Simulation summary

At the HSE06 hybrid DFT level, the cesium lithium chromium chloride Cs3LiCr2Cl9 (C2/m, #12) shows a calculated least direct gap of 0.56 eV. At the r2SCAN meta-GGA level, HfPdAu2 (Pmmn) shows a mean Bader basin volume (Hf) of 12.6 Å³, a mean Bader basin volume (Pd) of 17.1 Å³ and a mean Bader basin volume (Au) of 19.6 Å³. At the r2SCAN+rVV10 level, C10H8Br2CdCl2N2 (P21/c, #14) shows a field gradient Vzz (Br) of 76.8 ×10²¹ V/m², a field gradient's asymmetry (Br) of 0.07, a quadrupole coupling size (Br) of 573 MHz, a highest NQR line (Br) of 287 MHz, a field gradient Vzz (Cl) of -6.29 ×10²¹ V/m² and a field gradient's asymmetry (Cl) of 0.18. At the r2SCAN meta-GGA level, intermetallic Lu5Tl3 (P63/mcm, #193) shows a volume of 27 Å³/atom. At the r2SCAN+rVV10 level, C2H4LiNaO5 (P-1, #2) shows an electrons per atom (filled shells, H 1s) of 0.6, a band centre from the valence band top (filled shells, H 1s) of -5.63 eV, an electrons per atom (filled shells, C 2p) of 2.0, a band centre from the valence band top (filled shells, C 2p) of -5.54 eV, an electrons per atom (filled shells, O 2p) of 4.8 and a band centre from the valence band top (filled shells, O 2p) of -2.78 eV. According to r2SCAN+rVV10 shifted to the HSE06 gap, Tl2NbOF5 (I4mm, #107) has a refractive index at long wavelengths of 1.81, an electronic permittivity of 3.27, a refractive index at 589 nm of 1.84, a birefringence at long wavelengths of 0.065, a birefringence at 589 nm of 0.070 and a Abbe number of 34. According to r2SCAN meta-GGA, the ruthenium silicide Ru3Si (P4/mmm, #123) has a resistivity times mean free path along worst axis of 11.4 ×10⁻¹⁶ Ω m². At the r2SCAN meta-GGA level, the rubidium niobium oxide Rb3Nb5O14 (P31m, #157) shows a calculated band gap of 3.0 eV. According to r2SCAN+rVV10, Pu3Sb (Pm-3m) has a mean Bader charge (Pu) of 0.50 e and a mean Bader charge (Sb) of -1.50 e. According to r2SCAN meta-GGA, YbNi4Tl (F-43m) has a net magnetic moment of 0.1 μB/atom. According to r2SCAN meta-GGA, the yttrium aluminum germanide Y2AlGe6 (C2/m, #12) has a mean Bader charge (Y) of 1.64 e, a mean Bader charge (Al) of 1.73 e and a mean Bader charge (Ge) of -0.83 e. At the r2SCAN meta-GGA level, CaLaO2(O2) (Cm, #8) shows a bulk modulus of 68 GPa.